Task: estimate the DFT-PBEsol result for orthorhombic Mn1 O4 S1 [Cmcm, No. 63].
Answer: mean electron effective mass 1.74 m_e

Q: What does PW91 give for Zn2SeTe [P3m1]?
A: The calculated smallest direct gap is 0.535 eV.
In experiments on ZnSe0.5Te0.5 (alloy, F-43m), the band gap is 2.12 eV.

Q: What does GFN1-xTB (tight binding) give for cubic Ge4 Si3 Ti1 [P$\bar{4}$3m, No. 215]?
A: The lowest optical phonon at the zone centre (negative if imaginary) is 66.25 cm⁻¹.

Q: What does DFT-PBE give for a sheet of Zr2VWSe8 (+2.4% biaxial strain in its plane) (remark: not the ground state)?
A: The density of states within about 0.2 eV of the Fermi level is 0.620 states/eV per atom, the spin polarisation near the Fermi level is 38.11 % and the largest spin moment on one atom is 1.655 μB.